compound	symmetry	case	functional	remark	net magnetic moment μ [μB/atom]	lab value
O₂Sm₂Te(101) surface	I4/mmm, #139	t_film = 3.8 Å	r2SCAN	-	2.00	-
Heusler MnCo2Si	Fm-3m	-	LDA	-	1.25	saturation moment per atom = 1.24 μB (bulk)
CrN₂Ti(110) surface	P4/mmm, #123	t_film = 4.2 Å	r2SCAN	-	0.70	-
Cl₈Mn₂NiPt	-	atomically thin sheet	revPBE	not the ground state	1.00	-
HfO₈Ti₂V	P-1, #2	-	r2SCAN	-	0.08	-
CoFe₂Mn(010) surface	Imm2, #44	t_film = 4.0 Å	PBE	-	2.63	-
NbS₄Se₄V₃	-	atomically thin sheet	PBE	doubtful	0.25	-
CoIr	P4/mmm	-	PBE	doubtful	0.53	-
rutile CrO₂(100) surface	-	t_film = 11.1 Å	vdW-DF-cx	-	0.67	-
NiO	Fm-3m, #225	-	HSE06	not the ground state	1.00	-
FeMnP₂Te₆	R3, #146	atomically thin sheet, thickness of 2 layers	r2SCAN+rVV10	doubtful	0.32	-
RhCu	P-6m2	-	PBE	doubtful	0.26	-
K4IrO4	I4/m	(100) surface, 11.7 Å film	PBEsol	-	0.33	-
Br₂Ni	R-3m, #166	atomically thin sheet, thickness of 2 layers	LDA	-	0.67	-
fcc Co(110) surface	-	t_film = 8.6 Å	PBE	-	1.69	-
As₂BaMnNb	I-4m2, #119	-	PBEsol	-	0.41	-